{"formula": "Cd2ZnTe3", "sg": "P3m1", "xc": "PBEsol", "calculated band gap [eV]": 0.66}